Calculated properties

- L12 Ni3Ge in Pm-3m: DFT-LDA density of electronic states g(E) within roughly 0.4 eV on either side of the Fermi level 0.703 states/eV per atom
- Au5In9Sn in Cm, Zn substituting for Au (site 1 of 5), 1 in 15: GGA-PBEsol density of electronic states g(E) within roughly 0.4 eV on either side of the Fermi level 0.333 states/eV per atom